Computed values

| Formula | Symmetry | Theory | Spectral reflectance R(λ) at 450 nm [%] | Spectral reflectance R(λ) at 550 nm [%] | Spectral reflectance R(λ) at 633 nm [%] | Spectral reflectance R(λ) at 650 nm [%] |
|---|---|---|---|---|---|---|
| Al1 Au4 Sn1 Zn2 | R-3m | r2SCAN meta-GGA | 78 | 77 | 80 | 81 |